transition-state theory on rev-vdW-DF2//r2SCAN+rVV10 run on wurtzite CoO(0001) with 5.7 bridging OH per nm² (a model of cobalt's native oxide), reaction HfCl4 → HfCl3* + Cl* at a full inhibitor layer of butanethiol (bound by BuSH + OH* → C4H9S* + H2O; 5.7 per nm²), 1.40 nm² cell, gas at 10 Pa (remark: not checked against measurements; a structure isn't fully relaxed; from a constrained structure, not a true saddle; the final products' energy is unknown; this method nearly closes the oxide's gap; with estimated vibrations) finished: log₁₀ of the net reaction rate per surface site (s⁻¹) at 150 °C, side reactions ignored = -37.3, log₁₀ of the net reaction rate per surface site (s⁻¹) at 250 °C, side reactions ignored = -30.3, log₁₀ of the net reaction rate per surface site (s⁻¹) at 350 °C, side reactions ignored = -25.6
rev-vdW-DF2 run on Ir(acac)3 adsorbed on Al/Ir-terminated IrAl(110), acac: acetylacetonate (remark: this method missed its lab check on binding energies) finished: ΔG of adsorption at 200 °C and a pressure of 10 Pa, harmonic adsorbate model = 0.45 eV, ΔG of adsorption at 300 °C and a pressure of 10 Pa, harmonic adsorbate model = 0.81 eV, ΔG of adsorption at 400 °C and a pressure of 10 Pa, harmonic adsorbate model = 1.17 eV
TASK on r2SCAN geometries run on Bi-doped SnO2 (P42/mnm, 6.25% of Sn sites substituted, 1.7×10²¹ cm⁻³), periodic array of neutral dopants, at the undoped r2SCAN lattice, no spin-orbit coupling (remark: not checked against measurements; its carriers are neither clearly free nor bound) finished: doping-induced valence band edge shift (aligned at the host cores) = -0.026 eV, remaining spectral weight at the top of the valence band = 99 %, Bi character at the top of the valence band = 0.0 %, minority-spin VBM minus majority-spin VBM = 0.042 eV
r2SCAN+rVV10 run on clean tungsten (110) surface, (cyclopentadienyl)tris(dimethylamido)hafnium adsorbed on a full inhibitor layer of isopropanol (bound by iPrOH → C3H7O* + ½ H2; 4.0 per nm²), 1.48 nm² cell (remark: not checked against measurements) finished: E_ads of the molecule (negative = bound) = -0.79 eV
HISS + transition-state theory with a kT/h prefactor run on missing O atom near the interface of amorphous HfO2 with amorphous InGaZn4O7, 1.0 Å into the amorphous HfO2 from interface 1, total charge +2, reaction: H in the O vacancy + H on a nearby anion → the vacancy + H2 (remark: one path at one site in one model; an end point may not be fully relaxed; not checked against measurements) finished: log10 kf (kf in s⁻¹, ZPE-corrected) at 125 °C = 7.7, log10 kf (kf in s⁻¹, ZPE-corrected) at 400 °C = 10.0
HSE06 on r2SCAN geometries run on amorphous 1:3:2 indium-gallium-zinc oxide, O atom (bonded to 2 Ga and 2 Zn; to 2 Ga and 1 Zn without the defect; 3.08 Å from the defect) at an O vacancy (charge +2; the missing O was bonded to 1 In and 2 Ga; nearest metals Ga at 2.2 Å, In at 2.6 Å, Ga at 3.0 Å, Zn at 3.4 Å and In at 3.5 Å) (remark: such values missed their lab check; a learned potential made the glass; includes a lasting rearrangement of the glass) finished: electric quadrupole coupling constant C_Q of the O-17 nucleus = 4.63 MHz
HSE06 on r2SCAN+rVV10 geometries run on AlN, layered hexagonal, buckling suppressed by constraint, Ge dopant on 6.25% and compensating V_cation on 2.08% of cation sites, stress-free, one quasi-random Al44Ge3N48 cell (remark: this method missed its lab check) finished: calculated E_gap (counting any defect levels) = 4.22 eV
ωB97M-V/C-PCM//B3LYP-D4 run on Zr–N bond scission in Zr(OH)3-NHZr(OH)3 (oxidized Zr nitride surface cluster) by aqueous HF in the presence of H3O⁺, 3 further explicit waters, etchant at 1 mol/L, its parts already together, a path on which the metal first binds the new group (remark: this method missed its lab check; rough, as its top isn't a saddle; the metal has fewer neighbors than in many solids, so may react far more easily than its film; the metal may hold too few waters; ωB97M-V's barriers on metals are below measured ones; forms with a further bridge, which can be much lower, were left out) finished: Gibbs free energy of activation ΔG‡ at 25 °C for the greatest climb from the reactants or any previously reached minimum = 67.3 kJ mol⁻¹, log10 of the Eyring rate constant per bond (s⁻¹) at 25 °C and 1 M preassociated etchant = 1.0